Simulation summary

Within hybrid DFT (HSE06), oxygen vacancy near the a-Hf0.5Zr0.5O2/a-SiO2 interface (1.2 Å into the amorphous Hf0.5Zr0.5O2 from interface 1) (remark: one site in one model; a nearby site is lower; a lower state of another sort isn't counted; a lower structure may be missing; this method missed its lab check) is found to have an ε(+2/0) − E_VBM, a-Hf0.5Zr0.5O2 of 3.94 eV.